## Mg5Ta3N8 (No. 166), neutral Ta vacancy (VTa), supercell of 32 atoms
DFT-r2SCAN results
mean outward shift of the defect site's first shell of neighbours: 0.138 Å
largest shift of a host atom: 0.196 Å

## Ba2Au6Ge3 (No. 157), neutral Ge-on-Au antisite (GeAu) (4-fold site), supercell of 33 atoms
DFT-r2SCAN results
mean outward shift of the defect site's first shell of neighbours: -0.093 Å
largest shift of a host atom: 0.226 Å

## Gd2V2O7 (No. 2), neutral vanadium vacancy (Vac_V) (4-fold site), supercell of 44 atoms
DFT-PBEsol results
remark: not the ground state
mean outward shift of the defect site's first shell of neighbours: 0.183 Å
largest shift of a host atom: 0.537 Å

## RhAg3Zn4 (No. 123), neutral Zn vacancy (VZn) (next to 8 Ag and 6 Zn), supercell of 32 atoms
DFT-r2SCAN results
mean outward shift of the defect site's first shell of neighbours: -0.048 Å
largest shift of a host atom: 0.107 Å

## GeSeTe (No. 5), neutral Se vacancy (VSe), supercell of 36 atoms
DFT-PBEsol results
mean outward shift of the defect site's first shell of neighbours: -0.465 Å
largest shift of a host atom: 0.570 Å

## La2Rh3PtP4 (No. 21), neutral La vacancy (VLa), supercell of 30 atoms
DFT-r2SCAN results
mean outward shift of the defect site's first shell of neighbours: -0.031 Å
largest shift of a host atom: 0.270 Å

## CaGaI3 (No. 12), neutral Ca vacancy (VCa), supercell of 30 atoms
DFT-r2SCAN results
mean outward shift of the defect site's first shell of neighbours: 0.256 Å
largest shift of a host atom: 1.097 Å

## CaCuBi (No. 157), neutral Ca vacancy (VCa), supercell of 27 atoms
DFT-r2SCAN results
remark: doubtful: the result may have an error that comes from the set-up or the analysis
mean outward shift of the defect site's first shell of neighbours: -0.029 Å

## MgSc5Pt4 (No. 123), neutral Sc vacancy (VSc) (site 2 of 3), supercell of 40 atoms
DFT-r2SCAN results
remark: doubtful: a label or description may not fit the structure that was computed
mean outward shift of the defect site's first shell of neighbours: -0.199 Å

## 1T-SnSSe, neutral Sn-on-Se antisite (SnSe), supercell of 27 atoms
rev-vdW-DF2 results
mean outward shift of the defect site's first shell of neighbours: 0.028 Å
largest shift of a host atom: 0.568 Å

## Y3VO7 (No. 20), neutral O vacancy (Vac_O) (site 1 of 5), supercell of 44 atoms
DFT-HSE06 results
mean outward shift of the defect site's first shell of neighbours: 0.144 Å
largest shift of a host atom: 0.444 Å

## Fe7Co (No. 47), neutral Co vacancy (VCo), supercell of 32 atoms
DFT-r2SCAN results
mean outward shift of the defect site's first shell of neighbours: -0.099 Å
largest shift of a host atom: 0.119 Å

## TiTa2Mo3 (P4/mmm), neutral Ti vacancy, 24-atom cell
DFT-r2SCAN results
mean outward shift of the defect site's first shell of neighbours: -0.058 Å
largest shift of a host atom: 0.059 Å

## Zr2RuGa3 (No. 194), neutral Zr vacancy (VZr), supercell of 36 atoms
DFT-r2SCAN results
mean outward shift of the defect site's first shell of neighbours: -0.016 Å
largest shift of a host atom: 0.214 Å

## MgCd5ZnTe7 (No. 160), neutral Te vacancy (VTe) (site 6 of 7), supercell of 42 atoms
DFT-HSE06 results
mean outward shift of the defect site's first shell of neighbours: -0.397 Å
largest shift of a host atom: 0.810 Å

## MgPtAu6 (C2/m), neutral Au-on-Pt antisite, 32-atom cell
DFT-r2SCAN results
mean outward shift of the defect site's first shell of neighbours: 0.028 Å
largest shift of a host atom: 0.059 Å

## Mg3Pd4Al (No. 139), neutral Pd vacancy (VPd), supercell of 32 atoms
DFT-r2SCAN results
mean outward shift of the defect site's first shell of neighbours: -0.013 Å
largest shift of a host atom: 0.100 Å

## MgZn5Se2Te4 (No. 156), neutral Se vacancy (VSe) (site 2 of 2), supercell of 36 atoms
DFT-r2SCAN results
mean outward shift of the defect site's first shell of neighbours: 0.040 Å
largest shift of a host atom: 0.891 Å

## Ca2RhIn8 (No. 123), neutral In vacancy (VIn) (site 1 of 3), supercell of 33 atoms
DFT-r2SCAN results
mean outward shift of the defect site's first shell of neighbours: -0.049 Å
largest shift of a host atom: 0.170 Å

## AgCuSbS4 (Imma), neutral Cu-on-Sb antisite, 28-atom cell
DFT-r2SCAN results
mean outward shift of the defect site's first shell of neighbours: -0.124 Å
largest shift of a host atom: 0.183 Å

## TiNbN2 (No. 10), neutral Nb vacancy (VNb) (site 1 of 2), supercell of 24 atoms
DFT-r2SCAN results
mean outward shift of the defect site's first shell of neighbours: -0.002 Å
largest shift of a host atom: 0.203 Å

## MgCdSTe (No. 25), neutral Cd vacancy (VCd), supercell of 32 atoms
DFT-HSE06 results
mean outward shift of the defect site's first shell of neighbours: -0.269 Å
largest shift of a host atom: 0.774 Å

## Nb3Fe7CoAl (No. 156), neutral Al-on-Fe antisite (AlFe) (next to 6 Fe), supercell of 36 atoms
DFT-r2SCAN results
remark: not the ground state
mean outward shift of the defect site's first shell of neighbours: 0.035 Å
largest shift of a host atom: 0.038 Å

## Rh3Cu (No. 12), neutral Rh vacancy (VRh) (site 2 of 3), supercell of 32 atoms
DFT-r2SCAN results
mean outward shift of the defect site's first shell of neighbours: -0.032 Å
largest shift of a host atom: 0.050 Å